Calculated properties

| Formula | Space group | Method | Result |
|---|---|---|---|
| NaSn2MoF8 | P-1, #2 | DFT-HSE06 | max. abs. magnetic moment per Mo atom (within atomic spheres) 1.75 μ_B |
| C13H14ClN3O3 | P-1, #2 | r²SCAN+rVV10 | E above hull 251 meV per atom; cohesive energy (E_coh) 4.85 eV per atom; theoretical density 1.58 g/cm³ |